Computed values

Compound & Space group & Functional & Density of states at the Fermi energy [per eV per atom] \\
\hline
Pt$_{14}$MnW & P4/mmm, #123 & DFT (r2SCAN) & 0.98 \\
AlGa$_{3}$Cu$_{4}$La$_{2}$ & P-4m2, #115 & DFT (r2SCAN) & 0.58 \\
ZnCuRhBa & R3m, #160 & DFT (r2SCAN) & 0.48 \\
Ni$_{3}$BaAs$_{2}$ & C2/m, #12 & DFT (r2SCAN) & 0.79 \\
IrRe & P-6m2, #187 & DFT (r2SCAN) & 0.64 \\
Ni$_{17}$Sr$_{2}$ & R-3m, #166 & DFT (r2SCAN) & 0.96 \\
InMn$_{2}$Hf$_{3}$ & P4/mmm, #123 & DFT (r2SCAN) & 0.32 \\
Ga$_{6}$PtMg$_{2}$ & C2/m, #12 & DFT (r2SCAN) & 0.31 \\
Mo$_{2}$NbTa & P4/mmm, #123 & DFT (r2SCAN) & 0.55 \\
TiSi$_{2}$ & Pnma, #62 & DFT (r2SCAN) & 0.16 \\
La4IrCu3 & Pmm2 & DFT (r2SCAN) & 0.80 \\
Al$_{5}$Co$_{4}$Fe & P4/mmm, #123 & DFT (r2SCAN) & 0.20 \\